Simulation summary

formula; space group; case; theory; remark; result
bare Ru(0001) slab; -; "MoCl5 adsorbed on a full inhibitor layer of (dimethylamino)trimethylsilane (bound by SiMe3(NMe2) → SiC5H14N* + ½ H2; 1.9 per nm²), less one molecule per cell,, 1.57 nm² of surface per supercell"; transition-state theory on r2SCAN+rVV10; "not checked against measurements; with estimated vibrations"; "activation energy of non-dissociative desorption at 400 °C (Arrhenius) 6.06 eV; log₁₀ of the Arrhenius prefactor for desorption of the intact molecule, in s⁻¹, at 400 °C 18.6; common logarithm of k_des in s⁻¹ for the molecularly adsorbed species leaving intact at 250 °C -39.8; common logarithm of k_des in s⁻¹ for the molecularly adsorbed species leaving intact at 400 °C -26.8; common logarithm of k_des in s⁻¹ for the molecularly adsorbed species leaving intact at 550 °C -18.5"
reaction AlH2(EtCp)* → AlH2* + (EtCp)* on Al/Co-terminated CoAl(110); -; -; harmonic transition-state theory on RPBE//rev-vdW-DF2; "the saddle has no imaginary mode on a rigid slab; may include the slab's own magnetism"; "log₁₀ of the forward rate constant kf (s⁻¹) at 200 °C 9.4; log₁₀ of the forward rate constant kf (s⁻¹) at 300 °C 10.1; log₁₀ of the forward rate constant kf (s⁻¹) at 400 °C 10.6; 300 °C reverse rate constant per site at unit coverages, log10(k/s⁻¹) 6.7; common logarithm of the reaction probability per molecule striking the surface from the gas at 300 °C 0.0"
InP (F-43m) with Ge on 6.25% of the P sites (1.2×10²¹ cm⁻³); -; periodic array of neutral dopants, at the undoped r2SCAN+rVV10 lattice; DFT (r2SCAN); not checked against measurements; "mean Δa/a0 (free cell) 0.240 %; Δa/a per unit doping concentration 1.95 Å3; calculated change in Eg due only to the lattice strain from the dopants -0.042 eV"
one Nb atom on an ideal, vacancy-free GaS ML membrane (freestanding); -; -; RPBE on r2SCAN+rVV10 geometries; "the same calculation in r2SCAN+rVV10 missed its lab check; the top is a crossing of two electronic states; the highest hop lies on one face, not in the crossing"; ETS (through-sheet penetration, free atom = 0) -0.92 eV
O-vacancy defect in a-InGaZnO₄ cooled at 270 K ps⁻¹; -; model 4 (168 atoms/cell); DD-PBE0; "a learned potential made the glass; not checked against measurements; corrected for the glass's own relaxation"; long-range migration barrier from the lowest-energy site, charge state +2 1.85 eV
CH₃C* → CH₂C* + H* on Al/Ni-terminated NiAl(110); -; -; optB88-vdW//rev-vdW-DF2; not checked against measurements; reaction energy with each species adsorbed separately 0.33 eV
w-aluminum nitride; -; germanium on the nitrogen site, charge 0, spin 1/2, about C1 symmetry, nucleus: Al with 4 N at 1.87 to 1.90 Å, 4.83 Å from the atom with the most spin; r2SCAN on HSE06 geometries; the sign means little, as η is near 1; aluminum-27 nuclear quadrupole coupling eQV_zz/h 2.18 MHz
slab model of the orthorhombic Pca21 HfO₂ (001) surface (free-standing, 3 cation layers); -; uncapped clean surfaces, c-axis polar; r2SCAN+rVV10; "not checked against measurements; it may have no barrier to the lower form; only metastable"; "interlayer spacing between cation layers 1 and 2 (numbered from the positively polarized surface) 2.440 angstrom; interlayer spacing between cation layers 2 and 3 (numbered from the positively polarized surface) 2.500 angstrom"
TiN(111), with a full layer of O in the places of the next N, and H on one O in three; -; "reaction O-H* + MoO2Cl2 → O-MoOCl2(OH)* at a full inhibitor layer of trimethoxy(propyl)silane (bound by Si(nPr)(OMe)3 + H* → SiC5H13O2* + CH4O; 1.8 per nm²), 1.62 nm² cell, gas at 10 Pa"; transition-state theory on rev-vdW-DF2//r2SCAN+rVV10; "not checked against measurements; from a constrained structure, not a true saddle; the adsorbed precursor is ionized, so this holds only at about one per cell; the product can fall back, so it assumes a further step that takes 1 s; with estimated vibrations"; "log10 of the site-normalized net reaction rate in s⁻¹ at 250 °C, with competing channels neglected -6.8; log10 of the site-normalized net reaction rate in s⁻¹ at 400 °C, with competing channels neglected -8.3; log10 of the site-normalized net reaction rate in s⁻¹ at 550 °C, with competing channels neglected -9.2"
ALD surface step RhCl(PF₃)₂* + Si* → Rh(PF₃)₂* + SiCl* on Rh(111) with 10.2 nm⁻² of preadsorbed Si; -; slab area 1.57 × 10⁻¹⁴ cm² per cell; optB88-vdW//rev-vdW-DF2; "the same calculation in rev-vdW-DF2 missed its lab check on clean surfaces' barriers; an adsorbed state may be short-lived; it may split as it lands; the surface itself rearranges; the barrier may be too low, as DFT didn't follow the whole path"; ETS − EIS, with the reactants adsorbed separately as the initial state 0.47 eV
Y₂B₃C₂; No. 65; after r2SCAN structural relaxation, unit cell with a < c < b; LAK; -; "ρ₀λ product along a (constant mean free path approximation) 16.1 ×10⁻¹⁶ Ω m²; ρ₀λ product along b (constant mean free path approximation) 10.5 ×10⁻¹⁶ Ω m²; resistivity–mean free path product for transport along c, constant-λ approximation 17.7 ×10⁻¹⁶ Ω m²; ρλ product (constant mean free path, from the direction-averaged conductivity) 14.0 ×10⁻¹⁶ Ω m²"
fcc Ir symmetric tilt Σ5 (210)/[001] GB with Mn solute; -; solute coverage of one atom per 0.83 nm²; RPBE; "only its sign in r2SCAN was checked against measurements; the fracture surfaces are metastable"; solute-induced change in the work of separation per solute atom in the Rice-Wang model, lowest-energy site on either fracture surface (negative = embrittling) -0.65 eV
Fe(CO)₃⁻ formation from gaseous Fe(CO)₃(NH₃) by electron-induced dipolar dissociation with loss of NH₃⁺; -; -; PBE0-D3(BJ)//ωB97X-D3(BJ); "not checked against measurements; a ground state's spin is unsure"; thermochemical threshold at 0 K 9.68 eV
hexagonal cadmium sulphide; -; aluminum interstitial defect; DD-RSH-CAM; the guest may have taken a host atom's site; "minimum Al–S interatomic distance in charge state +3 2.22 angstrom; minimum Al–S interatomic distance in charge state +2 2.26 angstrom; minimum Al–S interatomic distance in charge state +1 2.30 angstrom"
third transition state for H₃PO₄-assisted hydrolysis of the Si–N bond in the silicon nitride cluster model Si(NHSiH₃)(NH₂)₂-NHSiH₃ in aqueous solution; -; "3 further explicit waters, etchant at 1 mol/L, associative path; at this point: 2 H transfers"; B3LYP-D4/C-PCM; -; "Si–N(leaving group) distance 1.721 angstrom; modulus of the imaginary frequency ωi 666 1/cm"
SiO₂ (amorphous, low density); -; one CH4 molecule, TS geometry at one supercell's bottleneck, ringed by 10 Si and 10 O atoms and centred 2.79 Å from the nearest atom of the empty host, with a closest H–O contact of 2.42 Å; r2SCAN+rVV10; the glass is a bond-switching model; "total Bader charge of the molecule 0.00 e; greatest distance between bonded atoms of the molecule 1.093 angstrom; largest single-atom displacement of the glass network 0.43 angstrom; glass strain energy 0.08 eV"